Ag2Cl6KP (R3), under biaxial strain of +3% in the (0001) plane by HSE06 hybrid DFT -> mean electron effective mass 0.90 m_e
BrFO2 (Cc) by PBEsol+D3 (remark: doubtful) -> mean electron effective mass 1.36 m_e
scheelite-type yttrium vanadate, -4.5% strain applied along the [001] axis by r2SCAN meta-GGA (remark: doubtful) -> mean electron effective mass 3.33 m_e
ordered Cs0.5Rb0.5InBr2 (P1) by r2SCAN meta-GGA -> mean electron effective mass 0.67 m_e
GaKPbS4 (I-4) by r2SCAN meta-GGA -> mean electron effective mass 0.82 m_e
N (C2/m), at 2 GPa by PBEsol+D3(BJ) -> mean electron effective mass 1.73 m_e
C16H4F6P2O2 (P-1) by r²SCAN+D3(BJ) -> mean electron effective mass 3.24 m_e
Mg4SSe3 (Pmm2) by DFT-LDA -> mean electron effective mass 0.18 m_e
Cl3CsIIn2Tl (P1), P1 atomic arrangement with 45% mixed pairs by HISS -> mean electron effective mass 0.89 m_e
Al5Sb3Se3 (Pmm2), +0.8% strain applied along the [010] axis by r²SCAN+D4 -> mean electron effective mass 0.25 m_e
SrGeOSe2 (P212121) by HSE06 hybrid DFT -> mean electron effective mass 0.31 m_e
ordered Hf0.75Ti0.25O2 (R-3m), under 16 GPa by DFT (PBEsol) -> mean electron effective mass 1.97 m_e
ordered GeS0.5Se0.5 (Pmn2_1), under biaxial strain of +1.6% in the (010) plane by DFT-LDA (remark: doubtful: it relaxed to a cell whose proportions differ from the given one's by over 8%) -> mean electron effective mass 0.19 m_e
C6H17BiN2O5 (P-1) by HSE06+D3 -> mean electron effective mass 1.66 m_e
AgC2Li (P-6m2), under biaxial strain of -3% in the (0001) plane by HSE06 hybrid DFT -> mean electron effective mass 0.33 m_e
epsilon-tellurium(IV) iodide, under biaxial strain of +2.4% in the (001) plane by DFT-LDA -> mean electron effective mass 1.36 m_e